Calculated properties

* tetragonal U₂AsPS₂ (space group P4/nmm), 2 + 2 superlattice: PBEsol theoretical band gap 0.00 eV